Simulation summary

Dy-doped tetragonal (P42/nmc) ZrO2 with Dy on 6.25% of cation sites and compensating vacancies on 1.56% of O sites, stress-free, one quasi-random Zr30Dy2O63 cell | r2SCAN+rVV10 | effective coordination of Dy atoms 7.7 | mean bond length at Dy sites 2.325 angstrom | effective coordination of Zr atoms 6.8 | mean bond length at Zr sites 2.158 angstrom | effective coordination of O atoms 3.4 | mean bond length at O sites 2.167 angstrom
antipolar orthorhombic (Pbca) Hf0.5Zr0.5O2 with Dy on 6.25% of the cation sites and compensating vacancies on 1.56% of the O sites, stress-free, one quasi-random Hf15Zr15Dy2O63 cell | r2SCAN+rVV10 | effective coordination of Dy atoms 6.4 | mean bond length at Dy sites 2.267 angstrom | effective coordination of Hf atoms 6.8 | mean bond length at Hf sites 2.133 angstrom | effective coordination of Zr atoms 6.7 | mean bond length at Zr sites 2.146 angstrom